{"compound": "HCOOH adsorbed on Ru(0001)", "method": "rev-vdW-DF2", "remark": "this method missed its lab check on binding energies", "G_ads (harmonic), 10 Pa, 200 °C [eV]": 0.37, "G_ads (harmonic), 10 Pa, 300 °C [eV]": 0.61, "G_ads (harmonic), 10 Pa, 400 °C [eV]": 0.85}
{"compound": "CO adsorbed on the Ir(211) surface", "method": "r2SCAN+rVV10//rev-vdW-DF2", "remark": "the same calculation in rev-vdW-DF2 missed its lab check on binding energies", "G_ads (harmonic), 10 Pa, 200 °C [eV]": -1.56, "G_ads (harmonic), 10 Pa, 300 °C [eV]": -1.34, "G_ads (harmonic), 10 Pa, 400 °C [eV]": -1.11}
{"compound": "adsorbed CH₃CH₂CH₂CH₃ on Ni/Si-terminated NiSi(111)", "method": "optB88-vdW//rev-vdW-DF2", "remark": "the same calculation in rev-vdW-DF2 missed its lab check on binding energies", "G_ads (harmonic), 10 Pa, 200 °C [eV]": 0.59, "G_ads (harmonic), 10 Pa, 300 °C [eV]": 0.81, "G_ads (harmonic), 10 Pa, 400 °C [eV]": 1.03}
{"compound": "ring species CH(SiCl₃)CHCHCHCH adsorbed on TiSi(210) with Si as the outermost layer (b axis shortest, a axis longest)", "method": "rev-vdW-DF2", "remark": "this method missed its lab check on binding energies", "G_ads (harmonic), 10 Pa, 200 °C [eV]": 0.33, "G_ads (harmonic), 10 Pa, 300 °C [eV]": 0.60, "G_ads (harmonic), 10 Pa, 400 °C [eV]": 0.87}
{"compound": "adsorbed CH₃F on Al/Ni-terminated NiAl(110)", "method": "r2SCAN+rVV10//rev-vdW-DF2", "remark": "the same calculation in rev-vdW-DF2 missed its lab check on binding energies", "G_ads (harmonic), 10 Pa, 200 °C [eV]": 0.72, "G_ads (harmonic), 10 Pa, 300 °C [eV]": 0.91, "G_ads (harmonic), 10 Pa, 400 °C [eV]": 1.11}
{"compound": "Rh(C₂H₄)₂(acac)/Rh(111) adsorption system", "system": "acac: acetylacetonate", "method": "optB88-vdW//rev-vdW-DF2", "remark": "the same calculation in rev-vdW-DF2 missed its lab check on binding energies", "G_ads (harmonic), 10 Pa, 200 °C [eV]": -0.95, "G_ads (harmonic), 10 Pa, 300 °C [eV]": -0.62, "G_ads (harmonic), 10 Pa, 400 °C [eV]": -0.30}
{"compound": "cyclo[CH2CH2CH2CH2CH2] adsorbed on Al-terminated γ-TiAl(110)", "method": "rev-vdW-DF2", "remark": "this method missed its lab check on binding energies", "G_ads (harmonic), 10 Pa, 200 °C [eV]": 0.76, "G_ads (harmonic), 10 Pa, 300 °C [eV]": 0.98, "G_ads (harmonic), 10 Pa, 400 °C [eV]": 1.20}
{"compound": "cyclo-C(CCH)CHCHCHCHCH adsorption structure on Mo(110)", "method": "rev-vdW-DF2", "remark": "this method missed its lab check on binding energies", "G_ads (harmonic), 10 Pa, 200 °C [eV]": -4.18, "G_ads (harmonic), 10 Pa, 300 °C [eV]": -3.87, "G_ads (harmonic), 10 Pa, 400 °C [eV]": -3.56}